DFT results

crystal; symmetry; case; method; result
wurtzite aluminum nitride; -; Sc dopant on an Al site neighboring a vacant Al site, charge -2, spin 1/2, about C1 symmetry, nucleus: N with 4 Al at 1.89 to 1.90 Å, 2.89 Å from the atom with the most spin; HSE06 hybrid DFT; "¹⁴N Fermi contact hyperfine constant 4.21 MHz; ¹⁴N anisotropic hyperfine constant b (A∥ = a + 2b) 2.01 MHz; e²Qq/h (¹⁴N) -0.05 MHz; integrated spin magnetization in the atom's Voronoi volume 0.034 electrons; s-projected spin magnetization within the atom's PAW sphere 0.002 electrons; p contribution to the site's PAW-sphere spin magnetisation 0.025 electrons"
wurtzite GaN; P63mc; Cd on Ga's site next to Mn on Ga's site, charge 0, spin 3/2, about Cs symmetry, nucleus: N with 1 Mn at 1.79 Å, 2 Ga at 1.96 Å and 1 Cd at 2.26 Å, 1.79 Å from the atom with the most spin; DD-PBE0 on HSE06 geometries; "¹⁴N Fermi contact hyperfine constant -4.07 MHz; ¹⁴N anisotropic hyperfine constant b (A∥ = a + 2b) -1.64 MHz; e²Qq/h (¹⁴N) 1.16 MHz; integrated spin magnetization in the atom's Voronoi volume -0.085 electrons"